crystal; symmetry; case; functional; result
La4Se3SCl4; Pm; -1.2% biaxial strain in the (001) plane; DFT (r2SCAN); "longest Cl bond length in the first coordination shell 3.740 Å; strain perpendicular to the (001) plane 1.029 %"
AlIn3Se4; Pm-3m; -; SOGGA; compression modulus 65 GPa
Fe2Rh; Fd-3m; -; PET-OMat-S (machine-learned potential); average volume per atom 12.1 Å3/atom
Zn2Hg2SeTe3; P3m1; -2.4% biaxial strain in the (10-10) plane, other dimensions held; PET-MAD-S 1.6 (machine-learned potential); "energy relative to the unstrained structure 12.11 meV/atom; average in-plane stress (σxx + σyy)/2 (tensile > 0) -2.802 GPa"